DFT results

formula & space group & case & experiment & theory & remark & surface formation energy [J/m2] \\
\hline
(001)-oriented YNbO$_{4}$ surface & P2/c, No. 13 & slab thickness = 7.9 Å & - & MACE-MPA-0+D3(BJ) (machine-learned potential) & - & 1.12 \\
(11$\bar{2}$0)-oriented In$_{2}$AlAs$_{2}$Sb surface & P3m1, No. 156 & slab thickness = 4.3 Å & - & DFT-PBEsol & - & 0.47 \\
(110)-oriented chalcopyrite AgGaS$_{2}$ surface & I$\bar{4}$2d, No. 122 & slab thickness = 4.1 Å & - & DFT-PBE & - & 0.28 \\
MgZrRuGa & F-43m & (110) surface, 9.1 Å film & - & DFT-PBE & doubtful: it includes the strain energy of another functional's geometry & 1.35 \\
(010)-oriented ordered WGe$_{0.5}$Si$_{1.5}$ surface & Amm2, No. 38 & slab thickness = 9.1 Å & - & DFT (LDA) & doubtful: it includes the strain energy of another functional's geometry & 2.51 \\
(100)-oriented ordered Sc$_{0.8}$In$_{0.2}$N surface & C2/m, No. 12 & slab thickness = 18.4 Å & - & DFT-PBEsol & - & 3.32 \\
(100)-oriented TaAs surface & I4$_{1}$md, No. 109 & slab thickness = 6.9 Å & - & DFT-PBE & - & 2.17 \\
(11$\bar{2}$0)-oriented ordered Cd$_{0.5}$Zn$_{0.5}$Se surface & P3m1, No. 156 & slab thickness = 10.5 Å & - & Stillinger-Weber (force field) & - & 0.83 \\
(11$\bar{2}$0)-oriented Li$_{2}$CdZnP$_{2}$ surface & R3m, No. 160 & slab thickness = 8.4 Å & - & WC & - & 0.70 \\
(010)-oriented cotunnite-type CaH$_{2}$ surface & - & slab thickness = 3.5 Å & - & DFT (LDA) & doubtful: it includes the strain energy of another functional's geometry & 0.72 \\
MoPt2 & Immm & (001) surface, 4.1 Å film & - & DFT-PBEsol & - & 2.83 \\
(010)-oriented Sr$_{2}$HfZrN$_{4}$ surface & C2/m, No. 12 & slab thickness = 8.3 Å & - & DFT-PBEsol & - & 1.72 \\
(0001)-oriented beta-Si$_{3}$N$_{4}$ surface & - & slab thickness = 4.4 Å & Si3N4 (phase not stated): mean surface energy 1.8 J/m² (clean powder surface) & DFT-PBEsol & doubtful: it includes the strain energy of another functional's geometry & 3.00 \\
LaB5C & P4mm & (110) surface, 5.9 Å film & - & DFT (LDA) & doubtful: it includes the strain energy of another functional's geometry & 2.48 \\
InGa2SbAs2 & P3m1 & (11-20) surface, 6.4 Å film & - & PBE+D3 & doubtful: it includes the strain energy of another functional's geometry & 0.65 \\
(10$\bar{1}$0)-oriented BaTl$_{2}$ surface & P6$_{3}$/mmc, No. 194 & slab thickness = 9.1 Å & - & vdW-DF-C09 & - & 0.96 \\